DFT results

[PBE0-D3(BJ)/SMD//B3LYP-D4] aqueous cleavage of the Si-O bond of Si(CH3)-O at a corner of the cage Si4O6, whose other corners bear H (a cluster model of a low-k organosilicate) by water (helped by H3PO4), with 3 extra water molecules treated explicitly, 1 mol L⁻¹ etchant, direct pathway involving no adduct (remark: this method missed its lab check): Gibbs free energy barrier at 25 °C (largest rise from the reactants or any preceding minimum) = 73.2 kJ/mol, log10 of the Eyring rate constant per bond (s⁻¹) at 25 °C and 1 M etchant = 0.0
[rev-vdW-DF2] AbA/CaC/AbA/BaB-stacked 4-layer WSe₂, stacking written from the bottom layer up, anion sites capitalized (remark: not checked against measurements): perpendicular separation of neighbouring atomic planes across the gap between layers 1 and 2 from the bottom = 3.185 Å, perpendicular separation of neighbouring atomic planes across the gap between layers 2 and 3 from the bottom = 3.185 Å, perpendicular separation of neighbouring atomic planes across the gap between layers 3 and 4 from the bottom = 3.175 Å
[r2SCAN + Landauer transport] (113)[11̄0] symmetric tilt GB in C11b-structure MoSi₂ (remark: this method missed its lab check on pure metals' clean boundaries; sensitive to the cell, as the crystal has few channels; may not be converged): Sharvin-corrected specific resistance = 20.4 fΩ m², average electron reflection coefficient = 73.3 %, ballistic Landauer conductance per unit area = 0.03594 ×10¹⁵ S/m²
[r2SCAN+rVV10] tetragonal (P42/nmc) Hf0.5Zr0.5O2 with Co on 9.38% of the cation sites and compensating vacancies on 4.69% of the O sites, stress-free, one quasi-random Zr15Hf14Co3O61 cell: O effective coordination number = 3.5, mean interatomic distance from O to its bonded neighbors = 2.138 Å
[rev-vdW-DF2] N(CH₃)₂_ads + HCOOH_ads → HN(CH₃)₂_ads + HCOO_ads over W(110): d(O–H) at the transition state for the bond being cleaved = 1.08 Å, d(N–H) at the transition state for the incipient bond = 1.63 Å, magnitude of the imaginary vibrational wavenumber at the saddle point, slab kept rigid = 319 1/cm, net Bader charge of the adsorbate at the transition state = -1.53 e, zero-point energy correction to the forward activation energy = -0.07 eV
[DFT-PBEsol] tetragonal (P42/nmc) Hf0.5Zr0.5O2 with La on 3.12% of the cation sites, Y on 3.12% of the cation sites and compensating vacancies on 1.56% of the O sites, stress-free, one quasi-random Hf15Zr15LaYO63 cell (remark: not checked against measurements; the tetragonal cell is distorted, and is tetragonal only on average; the cell is held, and may deform if free; the atoms moved further after the cell was relaxed, which leaves some stress): one third of the trace of the optical dielectric tensor = 5.28
[DFT-r2SCAN] GaAs (No. 216), ordered Sc-for-Ga substitution (1 per 8 Ga sites), charge-neutral Ga₇ScAs₈ cell with F4̄3m symmetry, under [111] uniaxial tensile stress, remaining stresses zero: ε_trans (⊥ load, ⊥ [11̄0]) at ε_axial = +1% = -0.2 %, ε_trans (⊥ load, ⊥ [11̄0]) at ε_axial = +2.5% = -0.6 %, ε_trans (⊥ load, ⊥ [11̄0]) at ε_axial = +5% = -1.1 %, ε_trans (⊥ load, ⊥ [11̄0]) at ε_axial = +7.5% = -1.5 %, ε_trans (⊥ load, ⊥ [11̄0]) at ε_axial = +10% = -1.8 %, ε_trans (⊥ load, ⊥ [11̄0]) at ε_axial = +12.5% = -2.1 %
[DFT-PBEsol] hydroxylated monoclinic HfO2(-111), with 2.3 terminal OH and 2.3 bridging OH per nm², band of the bend of OH bonded to two Hf (the 3rd highest in wavenumber of 5 such; one mode per cell) at the reacting site after the step O-H* + HfI4 → O-HfI3* + HI, 1.3 nm² cell (remark: such values missed their lab check in r2SCAN+rVV10; the product may have lower forms): harmonic frequency ω = 1052 1/cm
[r2SCAN+rVV10] Ir_6/CH₃–Si(111) (one CH₃ on each top-layer Si atom), most stable structure located, not reacted with the substrate (remark: this method missed its lab check; a larger cell may hold a lower, longer shape; rests on an intact structure that is metastable against reacting with the surface): E_form per atom (vs. bulk metal) = 3.38 eV, E_b = (E_slab + n E_atom − E_cluster/slab)/n = 4.20 eV, fragmentation energy, N → 4 + 2 atoms, both fragments adsorbed = 5.55 eV, fragmentation energy, N → 3 + 3 atoms, both fragments adsorbed = 5.96 eV
[optB88-vdW//rev-vdW-DF2] cyclopentadiene adsorbed on Rh(111) (remark: the same calculation in rev-vdW-DF2 missed its lab check): surface binding energy of the adsorbate, E_b (negative if bound) = -2.19 eV, ΔE_f [CH₄(g)/H₂(g) reference] = 3.78 eV
[r2SCAN on HSE06 geometries] cubic diamond (C), O on a lattice site (O_{C}), charge +1, spin 1/2, about C3v symmetry, nucleus: C with 3 C at 1.48 Å, with the most spin (remark: in a test radical the isotropic part was over 25% off the all-electron value): isotropic HFCC for ¹³C = 195 MHz, axial component b of the carbon-13 hyperfine tensor (A∥ = a + 2b) = 80.8 MHz
[ωB97M-V/SMD//B3LYP-D4] aqueous GeH₂(SiH₃)-SiH₃ + OH⁻ reaction (Ge–Si cleavage, SiGe cluster model), with 3 extra water molecules treated explicitly, 1 mol L⁻¹ etchant, direct pathway involving no adduct (remark: this method missed its lab check; ωB97M-V's barriers for Ge and SiGe are far above those from measured etch rates): gas-phase electronic contribution to ΔG‡ at 25 °C = 11.6 kJ/mol, continuum solvation contribution to the Gibbs energy of activation at 25 °C = 61.9 kJ/mol, zero-point vibrational energy (ZPVE) contribution to the Gibbs energy of activation at 25 °C = -3.7 kJ/mol, thermal enthalpy term ΔH‡_therm of the Gibbs energy of activation at 25 °C = -0.6 kJ/mol, −TΔS‡ at 25 °C = 51.7 kJ/mol
[r2SCAN+rVV10//rev-vdW-DF2] dissociation of adsorbed TiHI₃ into adsorbed TiI₃ and an adsorbed H atom on Al-terminated γ-TiAl(110) (remark: this method puts whole depositions too far uphill; the slab's lower magnetic state isn't used): reaction energy with each species adsorbed separately = -0.09 eV
[dielectric-dependent range-separated hybrid r2SCAN] In on Sn's site beside a vacancy of S in free-standing monolayer 1T-SnS2 (remark: such values missed their lab check): (1+/0) level relative to the valence band maximum = 2.30 eV, (1+/0) level's depth below the conduction band minimum = 1.28 eV, defect level ε(+1/0) with respect to the vacuum level = -5.72 eV, (0/1-) level relative to the valence band maximum = 2.68 eV, (0/1-) level's depth below the conduction band minimum = 0.91 eV, defect level ε(0/-1) with respect to the vacuum level = -5.35 eV
[DFT-r2SCAN] calcium and silicon co-doped AlN, hexagonal BN-like polymorph with planarity enforced, 8.33% and 8.33% of cation sites respectively, on a wurtzite-phase (0001) template at +1% epitaxial strain, single quasirandom Al₄₀Ca₄Si₄N₄₈ supercell (remark: the same calculation in HSE06 missed its lab check): calculated E_g (counting any defect levels) = 3.54 eV
[DFT-r2SCAN] amorphous In-Ga-Zn oxide (In:Ga:Zn = 1:3:6), O atom (bonded to 1 Ga and 3 Zn; 3.15 Å from the defect) at interstitial H (charge -1; as a hydroxyl; nearest metals Zn at 2.5 Å, Zn at 2.5 Å, Zn at 2.6 Å, Zn at 2.8 Å and Zn at 3.0 Å) (remark: not checked against measurements; a learned potential made the glass; it may ionize in a larger cell; metals trap two of the electrons, and in HSE06 such forms are almost never as stable as charge +1; without the cell's charged background, about 0.2 eV higher per unit of positive charge; with the core hole its sign may differ): ΔE_B(O 1s, initial state) with respect to the pristine-film O average = 0.06 eV, O 1s BE shift (initial state only, same atom, defective minus pristine) = -0.04 eV
[DFT-PBEsol] C interstitial at the (112)[11̄0] symmetric tilt GB of θ-CuAl₂, 1.21 solute atoms/nm² (remark: not checked against measurements; may include another fault beside the boundary; a lower structure may exist): ΔE_seg, most stable site, referenced to the like site in bulk CuAl₂ (negative for binding) = -0.31 eV
[scalar-relativistic r2SCAN] an isolated pair of neutral Ne and Mn atoms, lowest electronic state found, classical scattering by the repulsive part of the potential, Ne striking Mn at rest, by laboratory energy (remark: not checked against measurements): elastic stopping cross section at 137 eV = 139 eV Å², elastic stopping cross section at 410 eV = 222 eV Å², elastic stopping cross section at 1367 eV = 353 eV Å², elastic stopping cross section at 4102 eV = 477 eV Å²
[r2SCAN-D4//ωB97X-D3(BJ)] the gas-phase dissociative ionization e⁻ + HfClBr3 → HfClBr2 + Br⁺ + 2 e⁻ (remark: not checked against measurements): thermodynamic threshold energy at 0 K = 16.38 eV
[DFT-HSE06] rhombohedral ZnInGaO₄ (No. 160), Ba incorporated on the Ga sublattice (Ba_{Ga}) (remark: a further charge may be stable; not checked against measurements): highest stable charge q = 0.00 e, lowest value of q among the stable charge states = -1 e
[DFT-r2SCAN] Σ5 (310)[001] symmetric tilt CSL boundary in L1₂ Al₃Sc with Al substituted by S, substitutional at an Al site 1.9 Å from the GB plane, one solute per 1.06 nm² (remark: not checked against measurements): solute binding energy relative to a substitutional site in bulk Al₃Sc, negative if bound = -1.60 eV
[DFT-PBEsol] lithium and vanadium co-doped AlN, hexagonal BN-like polymorph with planarity enforced, 4.17% and 4.17% of cation sites respectively, zero pressure, one Al₄₄Li₂V₂N₄₈ SQS (remark: not checked against measurements): a-axis lattice constant = 3.303 Å, c lattice parameter = 4.154 Å
[rev-vdW-DF2] C2* → 2 C* on the Cu(111) surface (remark: this method missed its lab check; only an estimate, as no saddle converged; the top lies below the separated reactants or products): intrinsic activation energy of the surface step, from the adsorbed reactant = 2.65 eV
[DFT-HSE06] tungstenite (WS₂) (No. 194), Cr interstitial (Crᵢ) (remark: a lower state may be missing; a further charge may be stable; this method missed its lab check): lowest value of q among the stable charge states = 0.00 e
[RPBE] B20 CoSi(001) / 7 atomic planes of N-terminated rock-salt TiN(111) / B20 CoSi(001) junction, layers given from bottom to top, coincidence supercell of 5:12:5 surface cells, strain ≤ 2.4%, close-packed directions rotated by 7° then 7° from one crystal to the next (remark: the same calculation in r2SCAN missed its lab check; an idealized interface): work of adhesion at the upper TiN/CoSi interface = 1.06 J/m^2
[r2SCAN + Boltzmann transport] Al-terminated CsCl-type NiAl(100) with one adsorbed Si atom per cell, 131 Å² surface cell (remark: this method missed its lab check on pure metals): diffuse scattering fraction 1 - p (0 for specular scattering) = 0.216, thickness-normalised excess resistivity Δρ·d for one surface of a thick film = 2.45 μΩ cm nm, defect cross-section for diffuse scattering = 25.3 Å², increase in ρt over the clean surface, normalized to 1 defect per nm² = 2.88 μΩ cm nm
[r2SCAN with HSE06 band edges] ferroelectric LiTaO3 (R3c), interstitial N (remark: a lower state may be missing; the host's gap is unsure): (3+/2+) level relative to the valence band maximum = 2.15 eV, (3+/2+) level's depth below the conduction band minimum = 3.28 eV, (2+/0) level relative to the valence band maximum = 2.49 eV, (2+/0) level's depth below the conduction band minimum = 2.95 eV, (0/1-) level relative to the valence band maximum = 3.30 eV, (0/1-) level's depth below the conduction band minimum = 2.13 eV
[PBE0-D3(BJ)//ωB97X-D3(BJ)] gaseous IrCl, name: iridium monochloride (remark: the singlet is spin-contaminated, so the true gap is probably about twice this): ΔE(triplet → singlet) excluding zero-point energy = 0.33 eV
[PBE0-D3(BJ)] gaseous TeMe(NHtBu): dipole moment μ = 0.75 D, HOMO eigenvalue = -5.76 eV, calculated energy difference between the LUMO and the HOMO = 5.07 eV, ZPE = 458.4 kJ/mol, S°(298 K) = 422 J/(mol K), harmonic frequency of the strongest IR band = 1246 1/cm
[DFT-r2SCAN] amorphous indium gallium zinc oxide with an atomic ratio of In:Ga:Zn = 3:1:1, Zn atom (with a share of the trapped electrons; neighbours O at 1.89, 1.98 and 2.27 Å; nearest metal Ga at 2.33 Å; 1.76 Å from the defect) at an O vacancy holding one H (charge -1; as H on metal; the missing O was bonded to 2 In and 1 Zn; nearest metals Ga at 1.1 Å, Zn at 1.8 Å, Zn at 2.0 Å, In at 3.3 Å and Zn at 3.4 Å) (remark: a learned potential made the glass; it may ionize in a larger cell; metals trap two of the electrons, and in HSE06 such forms are almost never as stable as charge +1): additional s electron count in the atom's sphere compared with its defect-free value = 0.14
[r2SCAN+rVV10] bond-switch-generated a-SiO₂ of normal density, one H2O molecule, one amorphous cell, at its Si7O7 ring bottleneck, nearest atom 2.37 Å from the center in the gas-free matrix, minimum penetrant–matrix distance H–O 1.72 Å (remark: the glass is a bond-switching model): length of the jump through the saddle point = 3.8 Å, maximum net host-atom displacement Δr_max for the jump = 0.3 Å, diffusion barrier of that individual hop from its less stable site, with coarser settings = 0.42 eV, energy barrier for that single jump from its lower-energy side at coarser settings = 0.67 eV
[DFT-r2SCAN] O vacancy in a stack of amorphous HfO₂ sandwiched between TaN(001) electrodes, N = 8.0×10¹³ cm⁻², a-HfO₂ site coordinated to 4 Hf, 5.7 Å from the electrode's outermost plane at interface 1 (remark: one site in one model; not checked against measurements): formation energy with E_F at the electrode Fermi level, relative to O₂ molecules = 6.21 eV, oxygen scavenging energy of this site, with the O ending as an interstitial in the electrode interior (negative = favorable) = 5.18 eV, O scavenging energy, site to pre-existing electrode N vacancy (negative if favorable) = 4.29 eV, O transfer energy from this site to the nearer interface (negative = favourable) = 0.91 eV